DFT results

| Formula | Space group | Functional | Result |
|---|---|---|---|
| Pb2STe | C2/m | PET-OMat-S (machine-learned potential) | formation energy -0.5 eV/atom |
| SiGe | Cm | PBEsol | density 3.929 g/cm³; mean distance to the nearest neighbour 2.376 Å; lattice constant a 7.841 Å; lattice constant b 7.838 Å; lattice constant c 6.787 Å; β of the conventional cell 125.3 ° |